crystal & system & theory & remark & +2/0 transition level depth below the conduction band edge, from the global-minimum site of each charge state [eV] \\
\hline
an O vacancy in amorphous InGaZnO4 of low density (5.53 g/cm³) & 168-atom sample no. 2 & r2SCAN & a learned potential made the glass; not checked against measurements; the RPA puts such levels lower in energy & -0.32 \\